baddeleyite-type hafnium dioxide, Nb–vacancy complex (Nb_Hf–Va_O), charge -1, spin 1, on the O site with 4 Hf at a mean 2.20 Å, about C1 symmetry, nucleus: Hf with 7 O at 2.04 to 2.26 Å, 3.41 Å from the atom with the most spin by HSE06 (remark: hardly checked against measurements for such a metal; the isotropic part lacks core polarization) → isotropic hyperfine coupling constant of ¹⁷⁷Hf 8.85 MHz, dipolar ¹⁷⁷Hf hyperfine coupling constant T (A∥ = a_iso + 2T) -0.20 MHz